crystal; method; remark; activation barrier from the adsorbed reactant [eV]; energy of the transition state relative to the gas-phase reactant [eV]
surface step SiH3OC(CF3)(CHC(CF3)(O))* → SiH2OC(CF3)(CHC(CF3)(O))* + H* on the Rh(100) surface; r2SCAN+rVV10//rev-vdW-DF2; "the same calculation in rev-vdW-DF2 missed its lab check; it probably has a faster way to split; the saddle is mainly another motion than the bond's breaking"; 0.11; -3.28